Simulation summary

## NASICON-type NaTi2(AsO4)3
DFT-r2SCAN results
remark: has imaginary modes
ε∞: 3.66
ε_ion: 11.9
refractive index: 1.91
birefringence δ: 0.038
optical reflectivity at photon energies below Eg: 0.098
αel: 28.3 Å³ per formula unit

## CaAl2As2 (R-3m)
DFT-r2SCAN results
strongest infrared line wavenumber: 285 1/cm
IR intensity of the most intense mode: 1137 km/mol
total intensity of the IR-active modes: 1844 km/mol
highest polar longitudinal optical phonon frequency: 329 1/cm

## In3AsTeSe2 (No. 8)
r2SCAN+rVV10 and r2SCAN results
remark: signs depend on the cell's orientation
piezoelectric coefficient e11: 0.29 C/m²
piezoelectric coefficient e12: 0.13 C/m²
piezoelectric coefficient e13: -0.03 C/m²
piezoelectric coefficient e15: 0.13 C/m²
piezoelectric coefficient e24: 0.02 C/m²
piezoelectric coefficient e26: -0.04 C/m²

## SnGeMoO6 (No. 102), calculated at 600 K
DFT-r2SCAN results
phonon thermal conductivity: 5.5 W/(m·K)
isotopically pure κph: 5.6 W/(m·K)
κ_lat (grain size 100 nm): 4.6 W/(m·K)
lattice contribution to the thermal diffusivity: 1.6 mm²/s
constant-volume heat capacity: 3.47 MJ/(m³ K)
heat-capacity-weighted anharmonic linewidth-to-frequency ratio in percent: 4.0